| Formula | Theory | Remark | hop frequency per pathway in the easiest direction at 25 °C [s⁻¹] | hop frequency per pathway in the easiest direction at 100 °C [s⁻¹] | hop frequency per pathway in the easiest direction at 250 °C [s⁻¹] | hop frequency per pathway in the easiest direction at 400 °C [s⁻¹] |
|---|---|---|---|---|---|---|
| a single Hf adatom on Nb(110) | transition-state theory on RPBE with r2SCAN+rVV10's prefactor | the same calculation in r2SCAN+rVV10 missed its lab check on barriers | 6.6e+07 | 4.8e+08 | 4.6e+09 | 1.6e+10 |